Calculated properties

DFT-PBEsol gives gallium-site lead (site 3 of 3) in Ga$_5$AlAs$_3$Sb$_3$ (space group R3) (1 in 10) a substitutional energy of 1.43 eV.
DFT (LDA) gives nitrogen-site oxygen in TaMoN (space group P4/nmm) (1 in 8) a density of states within about 0.4 eV of the Fermi energy of 0.285 states/eV per atom.
vdW-DF gives Se substituting for P (4-fold site) in InBP2 (space group R3m) (1 in 14) (remark: doubtful) a density of states within about 0.4 eV of the Fermi energy of 0.157 states/eV per atom.
DFT (LDA) gives HfPtSi (space group Pnma) (remark: doubtful: it includes the strain energy of another functional's geometry) a heat of formation of -1.17 eV per atom.